First-principles data

polonium tetraiodide (P-1), Br_I defect (2-fold site), 1 in 24 by r²SCAN+D4 (remark: doubtful: it includes the strain energy of another functional's geometry) => energy of substitution -0.25 eV
RhIr2Te6 (C2/m), Bi substituting for Ir, 1 in 12 by r2SCAN => energy of substitution 2.18 eV
Sc3Zr5N8 (R-3m), C substituting for N (next to 3 Sc and 3 Zr), 1 in 16 by PBEsol => energy of substitution 2.21 eV
La3GaAl3 (P-1), Ba_La defect (14-fold site), 1 in 12 by r2SCAN (remark: doubtful: the cells may differ in a second way, such as a distortion that only some of them made, so their differences needn't come from the stated change) => energy of substitution 0.82 eV
Ba2Zn2O2SeTe (P3m1), N_Se defect, 1 in 4 by PBEsol => energy of substitution 3.81 eV
W3O8 (P2/c), Ta_W defect (site 1 of 2), 1 in 12 by rev-vdW-DF2 (remark: doubtful: it includes the strain energy of another functional's geometry) => energy of substitution -2.77 eV
Zr3AlC2 MAX phase (P63/mmc), Mn_Zr defect (6-fold site), 1 in 18 by HSE06 => energy of substitution 6.12 eV
enargite-type copper thiophosphate, Sb_S defect (site 1 of 3), 1 in 16 by PBEsol+D3(BJ) (remark: doubtful: it includes the strain energy of another functional's geometry) => energy of substitution 2.59 eV